| Formula | Method | Formation energy [eV per atom] |
|---|---|---|
| β-KBiS2 | GGA-PBE | -0.83 |